With r²SCAN, we obtain for intermetallic Tb4RhIn in F-43m, #216 an elastic stiffness constant C11 of 109 GPa, an elastic stiffness constant C12 of 43.7 GPa and an elastic stiffness constant C44 of 32.5 GPa.
Calculations on the zirconium nickel silicide Zr3NiSi3 in C2/m, #12 with r²SCAN yield a shortest Ni–Si bond length of 2.26 Å, a dNN(Si–Si) of 2.42 Å and a shortest Zr–Si bond length of 2.71 Å.
With r²SCAN, we obtain for intermetallic Y2Ir2Sn in Immm, #71 a ρλ product along the least favorable axis of 30.3 ×10⁻¹⁶ Ω m².
With r2SCAN+rVV10, we obtain for C13H16O4 in P21 a shortest C–H bond length of 1.09 Å and a shortest C–O bond length of 1.21 Å.
Calculations on intermetallic Fe5Al3 in Im-3m, #229 with r²SCAN yield a mean Bader effective charge QB of Fe of -0.80 e and a mean Bader effective charge QB of Al of 1.33 e.
Calculations on MnRa2B6O12 in R-3, #148 with r2SCAN+U yield an effective DOS Nv (T = 300 K) of 4e+20 cm^-3, an energy offset ΔE to the next same-spin valence band of 0.03 eV and a separation of the valence-band edges of the two spin channels of 1.67 eV.
With r²SCAN, we obtain for intermetallic CePtIn in P-62m, #189 a magnetic moment per atom of 0.33 Bohr magnetons per atom.
With r2SCAN+rVV10, we obtain for the rubidium copper chloride Rb3Cu2Cl7 in Ccce, #68 an electron effective mass along [001] of 2.5 mₑ, an a-axis electron effective mass of 2.6 mₑ and an electron effective mass along b of 41 mₑ.